Calculated properties

NaPSe2 (R-3m, #166) | PET-OMat-S (machine-learned potential) | lowest Γ-point phonon frequency excluding acoustic modes (imaginary reported as negative): -60.63 cm⁻¹
ordered Si0.3Ge0.7 (R3m, #160), -2% biaxial strain in the (0001) plane | r2SCAN+SOC | V/N: 21.2 Å³/atom
TaNb3Mo2C3 (P3m1) | OFR2 | mean density of states in a window of roughly ±0.2 eV centred on E_F: 0.399 states/eV per atom
CsAlSe3 (Cc, #9), -0.8% biaxial strain in the (001) plane | B3LYP | lowest Γ-point phonon frequency excluding acoustic modes (imaginary reported as negative): 20.92 cm⁻¹
iron palladium (FePd) (I4_1/amd, #141), +1% biaxial strain in the (001) plane | DFT-LDA | V/N: 12.9 Å³/atom
Mo2Ag2Cu (I4mm, #107), at 12 GPa | EAM (force field) (remark: doubtful: it relaxed to a cell whose proportions differ from the given one's by over 8%; without LO-TO splitting) | maximum zone-center phonon frequency (no LO-TO splitting): 247 cm⁻¹
In5AlN6 (Cmmm, #65) | HSE06 hybrid DFT (remark: without LO-TO splitting) | maximum zone-center phonon frequency (no LO-TO splitting): 616 cm⁻¹
SnPbGe2Si8 (P1, #1), +2.4% biaxial strain in the (010) plane | SCAN | calculated lowest direct bandgap: 0.529 eV
SnSiS2Se2 (C2) | GGA-PBEsol | S-wave velocity of the polycrystalline material: 1.701 km s⁻¹ | θ_D^el: 188.7 K
Cs2SiS3 (C2/m, #12), -2.25% uniaxial strain along [010], other dimensions held | GGA-PBEsol | calculated lowest direct bandgap: 2.942 eV
SrCa3Ag6Al2 (R3m, #160) | r2SCAN meta-GGA | V/N: 22.0 Å³/atom
Zr2TiNbGe2 (P-4m2, #115) | r2SCAN meta-GGA | ab-plane electron-phonon resistivity at room temperature: 28.59 micro-ohm cm | 300 K lattice-scattering resistivity along c: 52.99 micro-ohm cm | electron-phonon coupling parameter: 0.345 | electron mean free path at room temperature: 5.120 nm
Cu2PS4 (I-42m) | mBEEF | mean density of states in a window of roughly ±0.2 eV centred on E_F: 0.970 states/eV per atom
CuTl2PSe2 (I-4m2, #119) | PET-OMat-S (machine-learned potential) | enthalpy of formation: -0.08 eV/atom
Cu2HgSnS4 (I-42m, #121) | optPBE-vdW | lowest Γ-point phonon frequency excluding acoustic modes (imaginary reported as negative): 39.94 cm⁻¹
Mg2LaCdP3 (P6_3/mmc, #194) | optB86b-vdW (remark: doubtful: it includes the strain energy of another functional's geometry) | enthalpy of formation: -0.82 eV/atom
Mg2CdZnTe2Se2 (Pmm2, #25) | HSE06 hybrid DFT | V/N: 29.3 Å³/atom
CsRbHOCl (P1) | HSE06+BSE | lowest direct exciton binding energy: 0.965 eV | lowest bright exciton energy: 3.913 eV | refractive index n at 589 nm with electron-hole interaction: 1.711
CaCu2S2 (P-3m1, #164) | HSE06 hybrid DFT | calculated energy band gap: 2.38 eV
Zr4ZnInN2 (P-6m2, #187) | SevenNet-0 (machine-learned potential) (remark: without LO-TO splitting) | maximum zone-center phonon frequency (no LO-TO splitting): 443 cm⁻¹
AuSnAs (R3m, #160) | DFT-LDA (remark: doubtful) | mean clamped-ion dielectric constant: 13.36 | orientationally averaged refractive index in the long-wavelength limit: 3.655
half-Heusler TiIrAs (F-43m, #216) | HSE06 hybrid DFT | calculated energy band gap: 1.65 eV
MoGaOBr4 (C2, #5) | DFT-LDA (remark: doubtful: it includes the strain energy of another functional's geometry) | enthalpy of formation: -1.08 eV/atom
W2S (P4/nmm) | rev-vdW-DF2 | mean density of states in a window of roughly ±0.2 eV centred on E_F: 0.575 states/eV per atom